Simulation summary

Compound; Space group; System; Functional; Remark; Result
(001) TiNbB2 surface; Amm2, orthorhombic; -; r²SCAN; on the Nb side of (001), next to Nb; "barrier to splitting adsorbed NH3 in r2SCAN 0.51 eV; energy of NH3's fragments side by side in r2SCAN -2.48 eV; transition-state energy for splitting NH3 in r2SCAN -0.566 eV"
ZrNi2Si2; I4/mmm; (001) surface; r²SCAN; on the Zr side of (001), N next to Zr, H to Si and Zr; "barrier to splitting adsorbed NH3 in r2SCAN 0.95 eV; transition-state energy for splitting NH3 in r2SCAN -0.121 eV"
Nb4BeC2; Cmcm; (130) surface; r²SCAN; on (130), next to Nb; "barrier to splitting adsorbed NH3 in r2SCAN 0.46 eV; transition-state energy for splitting NH3 in r2SCAN -0.726 eV"
EuPb; P4/mmm; (110) surface; r²SCAN; on (110), N next to Eu, H to Eu and Pb; "barrier to splitting adsorbed NH3 in r2SCAN 1.37 eV; barrier to splitting gaseous NH3 in r2SCAN 0.59 eV; transition-state energy for splitting NH3 in r2SCAN 0.591 eV"
(10-10) Th5Pb4 surface; P63/mcm, hexagonal; -; r²SCAN; on (10−10), next to Th; "barrier to splitting adsorbed NH3 in r2SCAN 0.92 eV; energy of NH3's fragments side by side in r2SCAN -1.97 eV; transition-state energy for splitting NH3 in r2SCAN -0.151 eV"
(010) GdNiGa2 surface; Cmcm, orthorhombic; -; r²SCAN; on (010), N next to Gd, H to Ga and Gd; "barrier to splitting adsorbed NH3 in r2SCAN 0.76 eV; transition-state energy for splitting NH3 in r2SCAN -0.175 eV; energy of NH3's fragments side by side in r2SCAN -1.43 eV"
Sc4Sb3; I-43d; (100) surface; r²SCAN; on the second side of (100), next to Sc; "barrier to splitting adsorbed NH3 in r2SCAN 0.76 eV; energy of NH3's fragments side by side in r2SCAN -2.07 eV; transition-state energy for splitting NH3 in r2SCAN -0.595 eV"
(100) CaCo2Si3 surface; Cmcm, orthorhombic; -; r²SCAN; on the CaSi side of (100), N next to Ca, H to Ca and Si; "barrier to splitting adsorbed NH3 in r2SCAN 0.66 eV; transition-state energy for splitting NH3 in r2SCAN -0.156 eV"
ScNi3Ga2; P63/mmc; (0001) surface; r²SCAN; on (0001), next to Ni; "barrier to splitting adsorbed NH3 in r2SCAN 1.36 eV; barrier to splitting gaseous NH3 in r2SCAN 0.61 eV; transition-state energy for splitting NH3 in r2SCAN 0.61 eV"
(100) Ti3NbIn2 surface; Cmmm, orthorhombic; -; r²SCAN; on (100), N next to Nb and Ti, H to Ti; "barrier to splitting adsorbed NH3 in r2SCAN 0.59 eV; transition-state energy for splitting NH3 in r2SCAN -0.57 eV; energy of NH3's fragments side by side in r2SCAN -1.90 eV"
Hf2NiAsP; P63/mmc; (0001) surface; r²SCAN; on (0001), N next to Hf, H to Hf and Ni; "barrier to splitting adsorbed NH3 in r2SCAN 1.03 eV; transition-state energy for splitting NH3 in r2SCAN -0.523 eV; energy of NH3's fragments side by side in r2SCAN -1.91 eV"
(101) LuCoGa surface; Pnma, orthorhombic; -; r²SCAN; on (101), N next to Lu, H to Co and Lu; "barrier to splitting adsorbed NH3 in r2SCAN 0.76 eV; transition-state energy for splitting NH3 in r2SCAN -0.36 eV"
Hf3V2Ge3; P63/mcm; (0001) surface; r²SCAN; on (0001), N next to Hf and V, H to Hf; "barrier to splitting adsorbed NH3 in r2SCAN 0.57 eV; transition-state energy for splitting NH3 in r2SCAN -0.462 eV; energy of NH3's fragments side by side in r2SCAN -3.11 eV"
(103) ZrMoMn surface; Imma, orthorhombic; -; r²SCAN; on (103), N next to Mn and Zr, H to Zr; "barrier to splitting adsorbed NH3 in r2SCAN 0.96 eV; transition-state energy for splitting NH3 in r2SCAN -0.212 eV"
(103) Sc3AsS2 surface; Immm, orthorhombic; -; r²SCAN; on (103), N next to Sc, H to As and Sc; "barrier to splitting adsorbed NH3 in r2SCAN 1.62 eV; barrier to splitting gaseous NH3 in r2SCAN 0.72 eV; transition-state energy for splitting NH3 in r2SCAN 0.717 eV"
(110) Hf2MoTl surface; Fm-3m, cubic; -; r²SCAN; on (110), N next to Hf and Mo, H to Mo; "barrier to splitting adsorbed NH3 in r2SCAN 0.72 eV; transition-state energy for splitting NH3 in r2SCAN -0.49 eV"
Pt2Mo-type MoNi2; Immm; (110) surface; r²SCAN; on (110), N next to Mo, H to Mo and Ni; "barrier to splitting adsorbed NH3 in r2SCAN 1.05 eV; energy of NH3's fragments side by side in r2SCAN -1.20 eV; transition-state energy for splitting NH3 in r2SCAN -0.177 eV"
(010) Sc3Ge4 surface; Cmcm, orthorhombic; -; r²SCAN; on (010), N next to Sc, H to Ge and Sc; "barrier to splitting adsorbed NH3 in r2SCAN 1.12 eV; transition-state energy for splitting NH3 in r2SCAN -0.07 eV"
(100) PrCoB surface; P4/nmm, tetragonal; -; r²SCAN; on (100), N next to Pr, H to B and Pr; "barrier to splitting adsorbed NH3 in r2SCAN 0.52 eV; transition-state energy for splitting NH3 in r2SCAN -0.46 eV; energy of NH3's fragments side by side in r2SCAN -2.12 eV"
(0001) Ti3VC2Sb2 surface; P3m1, trigonal; -; r²SCAN; on the first side of (0001), N next to Ti, H to Sb and Ti; "barrier to splitting adsorbed NH3 in r2SCAN 1.23 eV; energy of NH3's fragments side by side in r2SCAN -0.98 eV; transition-state energy for splitting NH3 in r2SCAN -0.299 eV"
(013) Sc2SbS surface; Pnma, orthorhombic; -; r²SCAN; on (013), N next to Sc, H to Sb and Sc; "barrier to splitting adsorbed NH3 in r2SCAN 0.93 eV; transition-state energy for splitting NH3 in r2SCAN -0.241 eV"
(10-10) Zr5ZnSb3 surface; P63/mcm, hexagonal; -; r²SCAN; on (10−10), next to Zr; "barrier to splitting adsorbed NH3 in r2SCAN 0.75 eV; transition-state energy for splitting NH3 in r2SCAN -0.279 eV"
(010) Ti8CN3 surface; Cmmm, orthorhombic; -; r²SCAN; on (010), next to Ti; "barrier to splitting adsorbed NH3 in r2SCAN 0.34 eV; transition-state energy for splitting NH3 in r2SCAN -0.849 eV; energy of NH3's fragments side by side in r2SCAN -3.43 eV"
(001) La4AuGe3 surface; Pmm2, orthorhombic; -; r²SCAN; on the first side of (001), N next to La, H to Au and La; "barrier to splitting adsorbed NH3 in r2SCAN 0.64 eV; transition-state energy for splitting NH3 in r2SCAN -0.103 eV"
(211) Th2Hg surface; I4/mcm, tetragonal; -; r²SCAN; on (211), next to Th; "barrier to splitting adsorbed NH3 in r2SCAN 0.72 eV; energy of NH3's fragments side by side in r2SCAN -2.04 eV; transition-state energy for splitting NH3 in r2SCAN -0.254 eV"
Na2Ag5Zn5; Pmmm; (001) surface; r²SCAN; on the NaZn side of (001), next to Na and Zn; "barrier to splitting adsorbed NH3 in r2SCAN 1.16 eV; barrier to splitting gaseous NH3 in r2SCAN 0.66 eV; transition-state energy for splitting NH3 in r2SCAN 0.661 eV"
(001) Ba4Ag3In surface; Pmm2, orthorhombic; -; r²SCAN; on the first side of (001), N next to Ba, H to Ag and Ba; "barrier to splitting adsorbed NH3 in r2SCAN 0.88 eV; barrier to splitting gaseous NH3 in r2SCAN 0.35 eV; energy of NH3's fragments side by side in r2SCAN -1.19 eV; transition-state energy for splitting NH3 in r2SCAN 0.352 eV"
La4Ge7; C2221; (110) surface; r²SCAN; on the second side of (110), N next to La, H to Ge and La; "barrier to splitting adsorbed NH3 in r2SCAN 0.89 eV; energy of NH3's fragments side by side in r2SCAN -0.75 eV; transition-state energy for splitting NH3 in r2SCAN -0.027 eV"
(001) La9Bi5O5 surface; P4/n, tetragonal; -; r²SCAN; on (001), next to La; "barrier to splitting adsorbed NH3 in r2SCAN 1.36 eV; barrier to splitting gaseous NH3 in r2SCAN 0.62 eV; energy of NH3's fragments side by side in r2SCAN -1.36 eV; transition-state energy for splitting NH3 in r2SCAN 0.624 eV"
(010) HoNiGe3 surface; Cmmm, orthorhombic; -; r²SCAN; on (010), next to Ge; "barrier to splitting adsorbed NH3 in r2SCAN 0.83 eV; transition-state energy for splitting NH3 in r2SCAN -0.166 eV; energy of NH3's fragments side by side in r2SCAN -0.82 eV"
Mo12NiSi3; Pmmm; (001) surface; r²SCAN; on the Mo2Si side of (001), next to Mo; "barrier to splitting adsorbed NH3 in r2SCAN 0.51 eV; energy of NH3's fragments side by side in r2SCAN -2.14 eV; transition-state energy for splitting NH3 in r2SCAN -0.694 eV"
(110) NiZr2N2 surface; I4/mmm, tetragonal; -; r²SCAN; on (110), N next to Zr, H to Ni and Zr; "barrier to splitting adsorbed NH3 in r2SCAN 0.85 eV; energy of NH3's fragments side by side in r2SCAN -1.36 eV; transition-state energy for splitting NH3 in r2SCAN -0.117 eV"